First-principles data

- La-Ru compound La3Ru (space group Pnma): r2SCAN, with faces that a learned potential relaxed and DFT didn't E_form of a 5 nm particle from MLFF-relaxed slabs not re-relaxed in DFT -0.008 eV atom⁻¹
- Gd2O2Se (space group P-3m1), face: (0 0 1): r2SCAN, with faces that a learned potential relaxed and DFT didn't E_form of a 5 nm particle from MLFF-relaxed slabs not re-relaxed in DFT -3.195 eV atom⁻¹
- monoclinic InTaO4: r2SCAN, with faces that a learned potential relaxed and DFT didn't E_form of a 5 nm particle from MLFF-relaxed slabs not re-relaxed in DFT -2.498 eV atom⁻¹
- Sc2Rh5B2Sb (space group P4/mbm): PBEsol, with faces that a learned potential relaxed and DFT didn't E_form of a 5 nm particle from MLFF-relaxed slabs not re-relaxed in DFT -0.623 eV atom⁻¹
- yttrium nickel bromide (Y2Ni2Br) (space group P63/mmc): PBEsol, with faces that a learned potential relaxed and DFT didn't E_form of a 5 nm particle from MLFF-relaxed slabs not re-relaxed in DFT -0.651 eV atom⁻¹
- Sm2SeF4 (space group R-3m): r2SCAN, with faces that a learned potential relaxed and DFT didn't E_form of a 5 nm particle from MLFF-relaxed slabs not re-relaxed in DFT -3.859 eV atom⁻¹
- hexagonal YSF, face: (0 0 1): r2SCAN, with faces that a learned potential relaxed and DFT didn't E_form of a 5 nm particle from MLFF-relaxed slabs not re-relaxed in DFT -3.163 eV atom⁻¹
- titanium gold carbide (Ti2Au2C) (space group P-3m1), face: (0 0 1): r2SCAN, with faces that a learned potential relaxed and DFT didn't E_form of a 5 nm particle from MLFF-relaxed slabs not re-relaxed in DFT -0.439 eV atom⁻¹